Computed values

According to hybrid DFT (HSE06), KZr2(AsO4)3 [R-3c] has a calculated energy gap of 6.3 eV. According to r2SCAN+rVV10, orthorhombic C4N10O2 [P212121] has an incompressibility of 15 GPa. According to DFT (r2SCAN), rhombohedral Hf2N2Ti [R-3m] has an incompressibility of 214 GPa. At the r2SCAN+U level, monoclinic Cu15Mg8MnO32 [C2/m] shows a theoretical density of 4.57 g/cc and an energy above the convex hull of competing phases of 118 meV atom⁻¹. According to r2SCAN+rVV10, monoclinic GaNdTe2 [P21/m] has a mean atomic volume of 28 Å3/atom. At the DFT (r2SCAN) level, the (10-14) surface of Ti2TaMo2 [R-3m] shows a surface energy per unit area of 2.6 J/m^2. According to r2SCAN+rVV10, the (112) surface of HfMnAs [Pnma] has an E_vac − EF of 4.1 eV. At the hybrid DFT (HSE06) level, monoclinic BiCaSe4Y [P2/m] shows a mean atomic volume of 29 Å3/atom. According to DFT (r2SCAN), the (301) surface of Pr2MgSi2 [P4/mbm] has a surface energy per unit area of 1.2 J/m^2. At the DFT (r2SCAN) level, orthorhombic aluminium oxide (Al2O3) [Pna21] shows a G of 117 GPa and a Young's modulus E of 298 GPa. In experiments on Al2O3 (corundum, R-3c), the Young's modulus is 400 GPa (ceramic, sintered). In experiments on Al2O3 (phase not stated), the shear modulus is 154 GPa (296 K, fiber, 20 um diameter). According to the study of a defect (r2SCAN, against HSE06's band edges), Al at an interstitial site in 2H-silicon carbide has a defect formation energy at mid-gap under the most favorable growth conditions of 6.68 eV and a midgap interstitial formation energy E_form relative to the elemental phase of 6.68 eV. At the DFT (r2SCAN) level, Ti4Fe4Si7 [I4/mmm] shows a theoretical density of 5.24 g/cc, an energy above the convex hull of competing phases of -13 meV atom⁻¹, an atomization energy per atom of 5.27 eV atom⁻¹ and a N(EF) of 0.46 per eV per atom. At the DFT (r2SCAN) level, double perovskite strontium aluminum tantalate [Fm-3m] shows a G of 118 GPa and a Young's modulus E of 292 GPa. At the r2SCAN+rVV10 level, orthorhombic Ag2KNbSe4 [Ama2] shows a theoretical density of 4.74 g/cc, an energy above the convex hull of competing phases of 20 meV atom⁻¹ and an atomization energy per atom of 3.83 eV atom⁻¹. At the DFT (r2SCAN) level, a neutral Ti vacancy in Ti4CN3 [Pm-3m] shows a ΔM_tot per vacancy of 0.00 μB. According to r2SCAN+rVV10, tetragonal CdPb2Sb4Zn [I-4] has a theoretical density of 6.55 g/cc, an energy above the convex hull of competing phases of 97 meV atom⁻¹, an atomization energy per atom of 2.52 eV atom⁻¹ and a N(EF) of 0.08 per eV per atom.